First-principles data

Crystal	Space group	Case	Method	Remark	Result
Sr3SiO5	I4/mcm	lanthanum-for-strontium substitution (10-fold site), 1 in 12	SCAN	doubtful: the moment doesn't fit the electron count, so bands are partly filled on this k-mesh	net spin magnetisation per cell 0.873 Bohr magnetons; max. atomic spin moment m_s 0.256 Bohr magnetons
Sr4Hf3ZrO12	P-1	phosphorus-for-oxygen substitution (site 6 of 6), 1 in 24	r²SCAN+D3(BJ)	-	net spin magnetisation per cell 1 Bohr magnetons; max. atomic spin moment m_s 0.483 Bohr magnetons
cubic CsCdCl3	Pm-3m	neutral Cd vacancy, 40-atom cell	r2SCAN	doubtful: the moment doesn't fit the electron count, so bands are partly filled on this k-mesh	net spin magnetisation per cell 0.750 Bohr magnetons; max. atomic spin moment m_s 0.046 Bohr magnetons
W2MoS5Te	P3m1	neutral sulfur vacancy (site 3 of 5), 36-atom cell	SCAN+rVV10	-	net spin magnetisation per cell 0.072 Bohr magnetons; max. atomic spin moment m_s 0.022 Bohr magnetons
rutile GeO2	P42/mnm	gold-for-germanium substitution, 1 in 16	LDA	-	net spin magnetisation per cell 0.999 Bohr magnetons; max. atomic spin moment m_s 0.425 Bohr magnetons
Ga3Al4BN8	Cm	neutral nitrogen vacancy (site 2 of 6), 48-atom cell	EV93	-	net spin magnetisation per cell 0.999 Bohr magnetons; max. atomic spin moment m_s 0.144 Bohr magnetons
Mg2TeO5	C2/c	neutral tellurium vacancy, 48-atom cell	r2SCAN	-	net spin magnetisation per cell 6 Bohr magnetons; max. atomic spin moment m_s 1.163 Bohr magnetons
Cs2PuCl6	P-3m1	S substituting for Cl, 1 in 18	PBEsol	-	net spin magnetisation per cell 11 Bohr magnetons; max. atomic spin moment m_s 3.950 Bohr magnetons
Bi2Se3O10	C2/c	lead-for-bismuth substitution, 1 in 4	optB86b-vdW	-	net spin magnetisation per cell 1 Bohr magnetons; max. atomic spin moment m_s 0.244 Bohr magnetons
3R delafossite YCuO2	-	cobalt-for-copper substitution, 1 in 7	r²SCAN+rVV10	-	net spin magnetisation per cell 2 Bohr magnetons; max. atomic spin moment m_s 1.848 Bohr magnetons
HgZn5S3Te3	P3m1	neutral antisite zinc on the tellurium sublattice (site 2 of 3), 36-atom cell	TASK	doubtful: the moment doesn't fit the electron count, so bands are partly filled on this k-mesh	net spin magnetisation per cell 1.329 Bohr magnetons; max. atomic spin moment m_s 0.164 Bohr magnetons
FrLuS2	P63/mmc	calcium-for-lutetium substitution, 1 in 8	r2SCAN	doubtful	net spin magnetisation per cell 0.333 Bohr magnetons; max. atomic spin moment m_s 0.021 Bohr magnetons
Sr3Ru2O7	Ccce	Sb substituting for Ru, 1 in 8	HSE06	-	net spin magnetisation per cell 13 Bohr magnetons; max. atomic spin moment m_s 1.278 Bohr magnetons
WMo3S6Te2	P-6m2	neutral sulfur vacancy (site 1 of 3), 36-atom cell	rVV10	doubtful	net spin magnetisation per cell 0.189 Bohr magnetons; max. atomic spin moment m_s 0.045 Bohr magnetons
Ca2MnSnSe4	P2/m	neutral selenium vacancy (next to 3 Ca, 1 Mn and 2 Sn), 32-atom cell	r²SCAN+rVV10	-	net spin magnetisation per cell 20 Bohr magnetons; max. atomic spin moment m_s 4.634 Bohr magnetons
ScAl2B3N6	Cm	tin-for-aluminum substitution (site 2 of 2), 1 in 6	PBEsol	doubtful: the moment doesn't fit the electron count, so bands are partly filled on this k-mesh	net spin magnetisation per cell 0.519 Bohr magnetons; max. atomic spin moment m_s 0.059 Bohr magnetons
C40 CrSi2	-	bismuth-for-silicon substitution, 1 in 18	r2SCAN	-	net spin magnetisation per cell 1 Bohr magnetons; max. atomic spin moment m_s 0.337 Bohr magnetons
ScCo4Al	F-43m	copper-for-cobalt substitution, 1 in 16	PBEsol	doubtful	net spin magnetisation per cell 11.58 Bohr magnetons
fergusonite LuTaO4	C2/c	lithium-for-tantalum substitution, 1 in 4	AM05	-	net spin magnetisation per cell 4 Bohr magnetons; max. atomic spin moment m_s 0.754 Bohr magnetons
K4HClBr2	P2/m	Se substituting for Cl, 1 in 4	r²SCAN+D4	-	net spin magnetisation per cell 1 Bohr magnetons
InMoO4F	C2/m	As substituting for O (site 3 of 3), 1 in 16	rMS-RPBEl	-	net spin magnetisation per cell 1 Bohr magnetons; max. atomic spin moment m_s 0.357 Bohr magnetons
β-HgS	-	rhodium-for-mercury substitution, 1 in 16	PBEsol	doubtful: the moment doesn't fit the electron count, so bands are partly filled on this k-mesh	net spin magnetisation per cell 1.965 Bohr magnetons; max. atomic spin moment m_s 0.937 Bohr magnetons
Ti4Co3Pd	R-3m	neutral palladium vacancy, 32-atom cell	PBEsol	doubtful	net spin magnetisation per cell 4.354 Bohr magnetons
ZnO	I4cm	nickel-for-zinc substitution, 1 in 16	r²SCAN+rVV10	-	net spin magnetisation per cell 2 Bohr magnetons; max. atomic spin moment m_s 1.619 Bohr magnetons